We ran r2SCAN+rVV10 on HfO₂ (polar orthorhombic Pca2₁) doped with B on 6.25% of the cation sublattice and charge-balanced by vacancies on 1.56% of O sites (fully relaxed, single Hf₃₀B₂O₆₃ SQS) and found that its Q_Bader(B), mean is 2.42 e, its Q_Bader(Hf), mean is 2.73 e and its Q_Bader(O), mean is -1.38 e.